- hexagonal TaHfSe4 in P-6m2, hexagonal: r2SCAN+rVV10 DOS within ~0.4 eV of E_F 0.397 states/eV per atom
- trigonal WMo2 in P-3m1, trigonal, (0001) slab, 5.4 Å film: r²SCAN DOS within ~0.2 eV of E_F 1.022 states/eV per atom
- trigonal In3P2As in P3m1, trigonal, (11-20) slab, 4.3 Å film: r2SCAN+D3(BJ) VBM depth below vacuum 5.51 eV
- LaYO3 in P-3m1, Ba substituting for La, 1 in 6: vdW-DF-cx net spin magnetisation per cell 1 μB, largest local magnetic moment (spin contribution) 0.154 μB
- orthorhombic TaVO4 in Cmmm, orthorhombic, (100) slab, 6.6 Å film: GGA-PBEsol work function Φ 4.46 eV
- orthorhombic Se in Pbam, orthorhombic: GGA-PBEsol calculated band gap 0.00 eV; vs measured: Se (grey selenium): band gap 1.8 eV (300 K)
- orthorhombic PdPtGe2 in Pmn21, orthorhombic: GGA-PBEsol volume 16.0 Å3/atom
- trigonal PtCu5 in P-3m1, trigonal: EAM (force field) compression modulus 138 GPa
- rhombohedral BaSc2B2O7 in R32, rhombohedral: MACE-MPA-0 (machine-learned potential) G_H 18.94 GPa, aggregate Young's modulus Y (VRH) 52.37 GPa, C11 113.2 GPa, C12 53.34 GPa, C13 53.17 GPa, C33 122.8 GPa
- orthorhombic TiNbCu4 in Amm2, orthorhombic: GGA-PBEsol volume 13.3 Å3/atom
- tetragonal WO3 in P4/ncc, tetragonal, (100) slab, 13.2 Å film: GGA-PBEsol VBM depth below vacuum 8.62 eV
- rhombohedral Sc4Al3GaO12 in R3, rhombohedral: SevenNet-l3i5 (machine-learned potential) compression modulus 193 GPa
- As2S3 in C2/m: r2SCAN+D3(BJ)-ATM calculated widest band gap in the vicinity of the Fermi level 0.983 eV, calculated ε(lowest unoccupied) − ε(highest occupied) 0.983 eV; vs measured: As2S3 (amorphous): optical gap 2.27 eV
- B2 CoFe in Pm-3m: DFT-LDA net magnetic moment μ 2.22 μB per atom; vs measured: saturation moment per atom 2.5 μB (0 K)
- tetragonal TaFePtNi in P4mm, tetragonal, palladium dopant on a platinum site, 25% Pd: GGA-PBE DOS within ~0.4 eV of E_F 0.970 states/eV per atom, spin polarisation in the vicinity of the Fermi level -38.45 %, net spin magnetisation per cell 13.25 μB, largest local magnetic moment (spin contribution) 2.881 μB
- hexagonal ZrN in P63/mmc, hexagonal, neutral zirconium monovacancy, under +1.5% of biaxial strain in the (0001) plane, 36-atom cell, Zr-rich: rev-vdW-DF2 (remark: doubtful: it includes the strain energy of another functional's geometry) energy of formation 4.66 eV
- Mo3SSe3Te2, neutral selenium monovacancy (site 2 of 3) in a sheet, 27-atom cell: GGA-PBE (remark: doubtful) electron affinity 4.34 eV
- trigonal ScInGa2O6 in P-3m1, trigonal, (10-10) slab, 8.6 Å film: GGA-PBE VBM depth below vacuum 6.35 eV
- rhombohedral WTi3C4 in R-3m, rhombohedral, neutral antisite tungsten on the titanium sublattice (site 2 of 2), 32-atom cell, from the pure elements: r²SCAN energy of formation 1.58 eV
- monoclinic MoSeTe in C2/m, monoclinic, atomically thin sheet, 2 layers: HSE06@PBE VBM depth below vacuum 5.06 eV
- monoclinic Co2Cu in P2/m, monoclinic, (001) slab, 18.2 Å film: r2SCAN+rVV10 net magnetic moment μ 1.23 μB per atom
- BaSrNb2O6 in P4/mmm, N substituting for O (site 3 of 3), 8.33% N: GGA-PBEsol DOS within ~0.4 eV of E_F 0.215 states/eV per atom
- monoclinic HfTi2N3 in C2/c, monoclinic, (010) slab, 4.6 Å film: GGA-PBE DOS within ~0.2 eV of E_F 0.611 states/eV per atom
- monoclinic W4Ge3Si5 in Pm, monoclinic, neutral silicon monovacancy (site 5 of 5), 24-atom cell, from the pure elements: GGA-PBE (remark: doubtful: it includes the strain energy of another functional's geometry) energy of formation 2.03 eV